Calculations on orthorhombic Sr₂MnHfS₅ (space group Cmc2₁) with r2SCAN yield an isochoric specific heat at 298 K of 0.365 J/(g K).

With r2SCAN, we obtain for CuAu-ordered GaAlN₂ an isochoric specific heat at 298 K of 0.518 J/(g K).

Calculations on triclinic Li₂ZnW₂O₈ (space group P1̄) with r2SCAN yield an isochoric specific heat at 298 K of 0.416 J/(g K).

With r2SCAN+rVV10, we obtain for tetragonal Li₂CdI₄ (space group I4̄) an isochoric specific heat at 298 K of 0.261 J/(g K).

Calculations on YAu2(SO4)4 (space group C2/m) with r2SCAN yield an isochoric specific heat at 298 K of 0.427 J/(g K).

With r2SCAN, we obtain for monoclinic Li₃Zn₂SbO₆ (space group C2/m) an isochoric specific heat at 298 K of 0.639 J/(g K).

With r2SCAN, we obtain for tetragonal SrZnAsF (space group P4/nmm) an isochoric specific heat at 298 K of 0.380 J/(g K).

With r2SCAN+U, we obtain for MgFeCr4O8 (space group Cm) an isochoric specific heat at 298 K of 0.604 J/(g K).